Simulation summary

At the DFT-r2SCAN level, the (112̄) face of RuCeSr₂O₆ (space group No. 14) (on: cation) shows an adsorption energy of CO at a cation site of -1.83 eV.
At the r2SCAN+U level, the (001) face of Ir₂Ni₃₇O₄₀ (space group No. 2) (on: cation) shows an adsorption energy of CO at a cation site of -3.13 eV, an adsorption energy of H₂O at a cation site of -0.98 eV and a relative energy of adsorption ΔE_ad(CO) − ΔE_ad(H₂O) at a surface metal or metalloid ion of -2.15 eV.
At the r2SCAN+U level, the (101̄4) face of VCaO₂ (space group No. 166) (on: cation) shows an adsorption energy of CO at a cation site of -1.17 eV.
According to r2SCAN+U, the (001) face of TcNi₄Mg₁₃O₁₈ (space group No. 129) (on: cation) has an adsorption energy of CO at a cation site of -3.07 eV and an adsorption energy of H₂O at a cation site of -0.91 eV.
At the r2SCAN+U level, the (011̄2) face of FeMoB₂O₆ (space group No. 148) (on: cation) shows an adsorption energy of CO at a cation site of -0.40 eV, an adsorption energy of H₂O at a cation site of -0.83 eV and a relative energy of adsorption ΔE_ad(CO) − ΔE_ad(H₂O) at a surface metal or metalloid ion of 0.42 eV.
At the r2SCAN+U level, the (100) face of PtCeRa₂O₆ (space group No. 225) (on: cation) shows an adsorption energy of CO at a cation site of -1.97 eV, an adsorption energy of H₂O at a cation site of -1.18 eV and a relative energy of adsorption ΔE_ad(CO) − ΔE_ad(H₂O) at a surface metal or metalloid ion of -0.79 eV.
According to r2SCAN+U, the (101) face of V₉TiO₁₀ (space group No. 15) (on: cation) has an adsorption energy of CO at a cation site of -1.59 eV, an adsorption energy of H₂O at a cation site of -0.69 eV and a relative energy of adsorption ΔE_ad(CO) − ΔE_ad(H₂O) at a surface metal or metalloid ion of -0.89 eV.
According to DFT-r2SCAN, the (001) face of MoTmO₄Br (space group No. 12) (on: cation) has an adsorption energy of CO at a cation site of -0.48 eV, an adsorption energy of H₂O at a cation site of -1.03 eV and a relative energy of adsorption ΔE_ad(CO) − ΔE_ad(H₂O) at a surface metal or metalloid ion of 0.55 eV.